r2SCAN meta-GGA gives an O atom (bonded to 2 Ga and 1 Zn; to 1 Ga and 3 Zn without the defect; 3.95 Å from the defect) at an O vacancy (charge +2; the missing O was bonded to 1 In, 1 Ga and 1 Zn; nearest metals In at 2.1 Å, Zn at 2.2 Å, Ga at 2.4 Å, Zn at 2.9 Å and Zn at 3.0 Å) in InGaZnO4 with an amorphous structure (remark: not checked against measurements; a learned potential made the glass; without the cell's charged background, about 0.2 eV higher per unit of positive charge; with the core hole its sign may differ) an initial-state O 1s binding-energy shift (relative to its element's mean in the defect-free film) of 0.39 eV and an initial-state O 1s binding-energy shift (relative to the same atom without the defect) of 0.12 eV.